DFT results

Compound, System, Theory, Remark, Result
amorphous SiO2 with 4.1 OH per nm², "band of the Si-O stretch of O bonded to Hf and Si (mixed with the motion of the slab's own bonds; Hf-O stretch of O bonded to Hf and Si; one mode per cell) at the reacting site after the step O-H* + HfCl4 → O-HfCl3* + HCl, 1.5 nm² cell", r2SCAN+rVV10, "such values missed their lab check in r2SCAN+rVV10; one small patch, and a learned potential made the glass; the product may have lower forms", harmonic wavenumber 1081 cm-1; harmonic wavenumber with D in place of H 1082 cm-1
clean Si(001)-2×1, "band of the Si-H stretch of SiH bonded to three Si (one mode per cell) at the reacting site after the step SiH4(g) → SiH3* + H* (at neighbouring atoms of two dimers in one row (bare Si and bare Ge)), 2.4 nm² cell", PBEsol, the product may have lower forms, harmonic wavenumber 2078 cm-1